germanium monosulfide (#186)
functional: PET-MAD-S 1.6 (machine-learned potential)
E − E_rocksalt: 123.5 meV per atom

hafnium nitride (#194)
functional: revPBE
remark: doubtful: it includes the strain energy of another functional's geometry
E − E_rocksalt: 340.3 meV per atom

yttrium nitride (#194), initial structure: wurtzite
functional: PET-OMAD-S (machine-learned potential)
E − E_rocksalt: 116.1 meV per atom

h-BN-type magnesium oxide
functional: PBE+D3(BJ)
E − E_rocksalt: 101.4 meV per atom

lithium bromide (#216)
functional: PBE0
remark: doubtful: it includes the strain energy of another functional's geometry
E − E_rocksalt: -19.74 meV per atom

CuCl (P4/nmm)
functional: r2SCAN
remark: doubtful: it includes the strain energy of another functional's geometry
E − E_rocksalt: -70.03 meV per atom

wurtzite indium antimonide (#186), initial space group Cmc21
functional: WC
remark: doubtful: it includes the strain energy of another functional's geometry
E − E_rocksalt: -62.55 meV per atom

alpha-germanium selenide (#62)
functional: rev-vdW-DF2
E − E_rocksalt: 1.19 meV per atom